Simulation summary

Formula & Space group & Method & Result \\
\hline
Y2ZnCrO6 & P-1 & r²SCAN+U & average spin moment per Cr atom including induced moments 2 μ_B \\
Ti6PtC4 & Cmcm, #63 & r2SCAN meta-GGA & titanium 3d occupation number per atom 2.8; occupied Ti 3d band center relative to the Fermi level -2.65 eV; platinum 5d occupation number per atom 8.8; occupied Pt 5d band center relative to the Fermi level -4.26 eV; carbon 2p occupation number per atom 3.4; occupied C 2p band center relative to the Fermi level -3.16 eV \\
wurtzite GeSi & P63mc & r2SCAN meta-GGA & electron DOS effective mass 1.8 mₑ; Nc at 300 K 5.9e+19 per cm³; energy difference between the first and second conduction bands 0.23 eV; effective mass of holes 0.36 mₑ; hole density-of-states effective mass 0.57 mₑ; valence-band effective DOS at 300 K 1.1e+19 per cm³ \\
Tl4HgCl4 & I4/m, #87 & r²SCAN + spin-orbit coupling & spin-orbit-induced spin splitting in the valence band 0.00 meV; valence-band spin-splitting coefficient α 0.00 eV Å; conduction-band spin splitting 0.00 meV; spin-splitting coefficient αCB 0.00 eV Å \\